First-principles data

[r2SCAN] Hf₃Ge [P4₂/n, tetragonal], Ge 3d XPS peak, reference: germanium, in space group 227: core-electron binding energy (CEBE) measured from the Fermi level = 28.04 eV, core-level shift (CLS) = -1.32 eV, initial-state contribution to the core-level shift = -1.13 eV, screening correction to the initial-state core-level shift = -0.19 eV